We ran MS-PBEl on Sr2NaAuO4 (P4/mmm) and found that its electron effective mass is 0.66 m_e.